PET-MAD-S 1.6+D3(BJ) (machine-learned potential) run on (100)-oriented Al₂GaIn₂Sb₅ surface (space group Imm2), 6.8-Å-thick slab finished: surface energy = 0.68 J/m2
MACE-MPA-0 (machine-learned potential) run on (0001)-oriented D019 Ir₃W surface (space group P6₃/mmc), 4.4-Å-thick slab finished: surface energy = 2.61 J/m2
PET-OMat-S (machine-learned potential) run on (110)-oriented B2 CoFe surface (space group Pm-3m), 4.0-Å-thick slab finished: surface energy = 2.28 J/m2
SevenNet-0+D3(BJ) (machine-learned potential) run on CdInAlO4 (space group R3m), (11-20) surface, 6.7 Å film finished: surface energy = 0.98 J/m2
DFT (LDA) run on Ac (space group Fm-3m), (110) surface, 11.7 Å film (remark: doubtful: it includes the strain energy of another functional's geometry) finished: surface energy = 0.80 J/m2
PBE+D3(BJ) run on (110)-oriented cubic Mg₂Sn surface, 11.9-Å-thick slab (remark: doubtful: it includes the strain energy of another functional's geometry) finished: surface energy = 0.84 J/m2
DFT-r2SCAN run on Ag2CuAl (space group Cm), (010) surface, 5.9 Å film finished: surface energy = 1.24 J/m2
DFT-PBE run on (110)-oriented chalcopyrite As₂CdSn surface, 4.3-Å-thick slab finished: surface energy = 0.38 J/m2